When Pb2Si2CGe3 [Cmm2] is calculated with r2SCAN meta-GGA, the formation energy per atom is 0.44 eV atom⁻¹.
When Al5Ni6Si [Cmmm] is calculated with DFT (PBEsol), the formation energy per atom is -0.66 eV atom⁻¹.
When FeB4 [Pnnm] (+3% uniaxial strain along [010], other dimensions held) is calculated with MS2, the D(E) averaged from about 0.2 eV below to about 0.2 eV above EF is 0.291 states/eV per atom.
When ScSbSeTe2 [R3m] is calculated with rVV10, the min. optical phonon freq. at Γ (imag. as negative) is 20.95 cm^-1.
When Hf3VCo2Ge3 [Amm2] is calculated with r2SCAN meta-GGA, the volume is 15.4 Å^3/atom.
When SrCaPd8Sn4 [I422] is calculated with PBEsol+SOC, the D(E) averaged from about 0.4 eV below to about 0.4 eV above EF is 0.424 states/eV per atom.
We ran r2SCAN meta-GGA on Lu2O [P-3m1] and found that its elastic Debye temperature θD is 284.1 K.
We ran DFT-LDA on ordered GaSb0.6As0.4 [C2] and found that its volume is 25.4 Å^3/atom.